Simulation summary

r²SCAN predicts that N on S's site in 2H-WS2 [P63/mmc] (2H polytype, at the measured lattice, charge -1, atom: S with 3 W at 2.41 to 2.42 Å and 1 N at 2.76 Å, 2.8 Å from the defect) has a ground-state Bader charge of S of -0.68 e and a change in S Bader charge relative to the perfect crystal of 0.01 e.
scalar-relativistic Hartree-Fock gives an isolated pair of neutral He and Sr atoms (lowest electronic state found, relative to the separate atoms) (remark: not checked against measurements) a pair potential V(r) at r = 0.7 Å of 79.73 eV, a pair potential V(r) at r = 0.8 Å of 53.09 eV, a pair potential V(r) at r = 0.9 Å of 36.85 eV, a pair potential V(r) at r = 1 Å of 26.19 eV, a pair potential V(r) at r = 1.1 Å of 18.75 eV and a pair potential V(r) at r = 1.2 Å of 13.41 eV.
optB88-vdW//rev-vdW-DF2 gives PF2 adsorbed on Si-terminated CoSi2(111) (remark: the same calculation in rev-vdW-DF2 missed its lab check) an E_f [HF(g)/PH3(g)/H2(g) reference] of -1.50 eV.
r2SCAN+rVV10//rev-vdW-DF2 predicts that the reaction Rh(Me-amd)(CO)2(g) + 3 SiH2Cl2(g) → RhSi(s) + 2 SiHCl3(g) + CH3NCCH2(g) + HCN(g) + 2 CO(g) + 7/2 H2(g) (Me-amd: N,N'-dimethylacetamidinate) (remark: this method missed its lab check, putting depositions too far uphill) has a reaction energy from total electronic energies of 3.08 eV, a thermodynamic driving force as ΔG of reaction at 200 °C, each gas at 1 bar of -0.95 eV, a thermodynamic driving force as ΔG of reaction at 300 °C, each gas at 1 bar of -1.65 eV and a thermodynamic driving force as ΔG of reaction at 400 °C, each gas at 1 bar of -2.35 eV.
r2SCAN+rVV10 gives the reaction Zr* + 4 F* + 4 SiCl4(g) → Zr vacancy + ZrCl4(g) + 4 SiFCl3(g) at a top Zr atom (originally bonded to 6 F) on (-111) surface of β-ZrF4 (1.80 nm² cell) (remark: this method missed its lab check on which materials etch) an overall reaction energy, normalised to the number of atoms removed of 1.36 eV.
r2SCAN+rVV10 predicts that a gain peak (mostly the rock of CH3 bonded to N; the highest in wavenumber of 3 such) in the infrared difference spectrum (after less before, reacting groups only, field normal to the surface, 20 cm-1 line width) of the step Hf(NEtMe)4 → Hf(NEtMe)3* + NEtMe* on bare α-quartz SiO2(0001), closed by siloxane bridges (1.4 nm² cell) (remark: not checked against measurements; the product may have lower forms) has an IR intensity gain per cell, expressed as a single line of equal peak height of 5.8 km/mol.
HSE06 ΔSCF on r2SCAN geometries gives an In atom (neighbours O at 2.06, 2.09, 2.12 and 2.22 Å; H at 1.82 Å; nearest metal In at 3.20 Å; 1.82 Å from the defect) at an O vacancy holding two H (charge 0; as one H on metal and a hydroxyl; the missing O was bonded to 3 In; nearest metals In at 2.0 Å, In at 2.1 Å, In at 2.3 Å, Zn at 3.0 Å and Zn at 3.2 Å) in amorphous InGaZnO4 (remark: not checked against measurements; a learned potential made the glass; it may ionize in a larger cell; includes a lasting rearrangement of the glass) an In 3d chemical shift in binding energy, referenced to the average of all In sites in the defect-free film of -0.12 eV.
r2SCAN+rVV10 gives the reaction MoO2Cl2 → MoO2Cl* + Cl* (dissociative adsorption) on bare TiN(100) (1.16 nm² cell) a ZPE(TS) − ZPE(adsorbed state) of 0.00 eV, a ZPE correction to the apparent activation barrier, measured from the separated reactants of 0.03 eV, a ZPE shift of the initial-state adsorption energy (before reaction) of 0.04 eV and a change in zero-point energy from the separated reactants to the product of 0.04 eV.
ωB97M-V//PBE0-D3(BJ) predicts that gaseous InBr has an electronic ground-state spin multiplicity of 1.
HSE06-D3(BJ)//r2SCAN+rVV10 gives the etch step (*Si)3Si(CH3) + HCl(g) → (*Si)2SiCl(CH3) + *SiH (HCl breaking the Si-Si back bond) on Si(111):CH3 (one CH3 bound to each first-layer Si) (1.15 nm² cell) (remark: r2SCAN+rVV10 missed its lab check on barriers) an activation barrier relative to the adsorbed reactants of 2.25 eV, a transition-state energy relative to the separated reactants of 2.10 eV and an energy barrier for the reverse reaction of 1.11 eV.
r2SCAN+rVV10 gives one Ne atom in amorphous ZrO2 (at one cell's lowest site, centred 2.32 Å from the nearest atom of the undisturbed glass, closest contact Ne to O 2.48 Å) (remark: not checked against measurements; a learned potential made the glass) a ΔE_sol (free gas → dissolved state, negative if exothermic) of 0.23 eV and a zero-point energy (ZPE) contribution to the energy of solution of 0.03 eV.
r2SCAN+rVV10 gives the reaction BH3(g) → BH2* + H* (dissociative adsorption) at the two atoms of one dimer (bare Ge and bare Ge) on bare Si(001)-2×1 capped with three atomic layers of Ge (2.36 nm² cell) a d(B–Ge) at the TS (bond formed) of 2.02 Å, a d(H–Ge) at the TS (bond formed) of 1.58 Å, a transition-state interatomic distance of the B–H bond broken in the reaction of 1.89 Å and a lower-bound estimate of the transition structure's imaginary frequency of 394 cm-1.
LAK on r2SCAN geometries predicts that an O atom (bonded to 2 In and 1 Zn; 3.01 Å from the defect) at an O vacancy holding one H (charge +1; as H on metal; the missing O was bonded to 3 In and 1 Zn; nearest metals Zn at 1.8 Å, In at 2.2 Å, In at 2.4 Å, In at 2.6 Å and In at 3.2 Å) in amorphous In-Ga-Zn oxide (In:Ga:Zn = 2:1:2) (remark: such values missed their lab check; a learned potential made the glass) has a ¹⁷O quadrupolar coupling constant C_Q of 3.81 MHz.
LAK on r2SCAN geometries predicts that an H atom (neighbours Ga at 1.61 Å (which has 3 O), In at 1.92 Å (4 O); nearest O at 2.56 and 2.60 Å) at an O vacancy holding one H (charge +1; as H on metal; the missing O was bonded to 1 In, 2 Ga and 1 Zn; nearest metals Ga at 1.8 Å, Ga at 2.1 Å, In at 2.2 Å, Zn at 2.4 Å and Zn at 3.6 Å) in a-InGaZnO (In:Ga:Zn = 1:2:1) (remark: such values missed their lab check, which had only other elements; a learned potential made the glass) has a C_Q (e²qQ/h) of ²H of 0.081 MHz and a η_Q of 0.30.
rev-vdW-DF2 gives Al-terminated RuAl(100) slab with adsorbed cyclo[CH2CH2CH2CHCH] a ZPE change on adsorption of -0.04 eV, a Bader charge on the adsorbate (net) of -1.49 e, a work function change upon adsorption at one adsorbate per 1.07 nm² of 0.31 eV and a harmonic ν_max of the adsorbate of 2971 cm-1.
r2SCAN ΔSCF on HSE06 geometries predicts that an O atom (bonded to 1 H at 1.00 Å and 3 Hf at 2.14 to 2.34 Å; bonded to the added H; 4.2 Å into the amorphous HfO2 from the interface) at interstitial H (charge +1; 4.7 Å into the amorphous HfO2 from the interface) in a stack of amorphous HfO2/amorphous Al2O3 heterostructure (remark: atoms' shifts narrowly missed their lab check; one small model of the interface) has a change in the same atom's O 1s binding energy on introducing the defect of 1.88 eV.